Crystal; Space group; Method; Result
KTaO3; Pm-3m; r2SCANh; net moment 0.0 μB/atom
BaLaO; P4/nmm, no. 129; r²SCAN; volume 39 Å³/atom